Simulation summary

trigonal ordered CdS0.5Se0.5 (space group P3m1, no. 156), neutral Cd self-interstitial (Cd_i), 36-atom cell, chemical potentials of the pure elements by LAK (remark: doubtful: it includes the strain energy of another functional's geometry) => energy of formation 3.02 eV
orthorhombic ordered NbW0.5Mo0.5Se4 (space group Pmm2, no. 25), neutral Nb vacancy defect (v_Nb) (site 1 of 2), 24-atom cell, chemical potentials of the pure elements by r²SCAN+rVV10 (remark: doubtful: it includes the strain energy of another functional's geometry) => energy of formation 5.17 eV